Simulation summary

## PdBiSb (F4̄3m, #216)
r2SCAN+rVV10 results
mean atoms-in-molecules (AIM) charge on Pd: -0.49 e
mean atoms-in-molecules (AIM) charge on Bi: 0.46 e
mean atoms-in-molecules (AIM) charge on Sb: 0.03 e